First-principles data

* Ca6Sn2NF (space group Fm-3m): PBEsol formation energy per atom -1.34 eV/atom
* BaGa2O6Pb (space group No. 148): HSE06 formation energy per atom -1.80 eV/atom
* CuHfSc2 (space group No. 123): r²SCAN formation energy per atom -0.10 eV/atom
* RbGeH3 (space group P21/m): N12 formation energy per atom -0.05 eV/atom
* Co5Al4Sn (space group P4/mmm): r²SCAN formation energy per atom -0.33 eV/atom
* B2Mo2Pt (space group No. 71): r²SCAN formation energy per atom -0.38 eV/atom
* As2BaZr (space group No. 194): MS-PBEl formation energy per atom -1.16 eV/atom
* MnN2Ni5Sn2 (space group No. 139): WC (remark: doubtful: it includes the strain energy of another functional's geometry) formation energy per atom -0.19 eV/atom
* AgCa10Cu (space group No. 139): LDA formation energy per atom -0.05 eV/atom
* chalcopyrite AsGa2Sb: PET-OMat-S (machine-learned potential) formation energy per atom -0.22 eV/atom
* Cs3NbO4 (space group Imm2): WC formation energy per atom -2.36 eV/atom
* Al9NbTi2 (space group No. 69): r²SCAN+D3(BJ) formation energy per atom -0.46 eV/atom